Computed values

monoclinic Mn1 Pd1 Se2 Te2 [P2/m] / LDA / volume per atom: 21.7 Å³ per atom
Ta2Nb2CN3 [Cm], +1.5% uniaxial strain along [100] / PBE / volume per atom: 11.0 Å³ per atom
GaInAsSb [R3m], +3% uniaxial strain along [0001] / SevenNet-0 (machine-learned potential) / volume per atom: 30.2 Å³ per atom
tetragonal Cl6 Cs2 La1 Na1 [I4/mmm] / PBEsol / volume per atom: 32.4 Å³ per atom